CH3 adsorbed on Ru(10-15) precovered with 1.8 PhEt per nm², 1.69 nm² cell, PhEt: ethylbenzene by rev-vdW-DF2 (remark: this method missed its lab check on clean surfaces; the clean surface's cell may differ in width) → ΔΔE_ads vs. clean surface (positive = weaker binding) 0.18 eV